Compound; Space group; Case; Method; Site-averaged sulfur 2p3/2 XPS binding energy calculated with a core hole [eV]; ΔEB of S 2p3/2 (max − min over sites) [eV]
V4S7; P-3; element: S; r2SCAN, with a core hole; 160.79; 0.44